Calculated properties

| Formula | Symmetry | Theory | Intensity reflection coefficient at 450 nm [%] | Intensity reflection coefficient at 550 nm [%] | Intensity reflection coefficient at 633 nm [%] | Intensity reflection coefficient at 650 nm [%] |
|---|---|---|---|---|---|---|
| NpSi2 | I41/amd | r2SCAN | 52 | 53 | 57 | 57 |
| Sr$_2$InBiN | P4/mmm | r2SCAN+rVV10 | 50 | 52 | 53 | 53 |